First-principles data

* pyrite-type PdSe2, initially orthorhombic Pbca: vdW-DF-C09 compression modulus 91 GPa